compound  space group  functional  atomic volume [Å3/atom]
SrCuHfO4  I4mm, no. 107  DFT (PBEsol)  12.1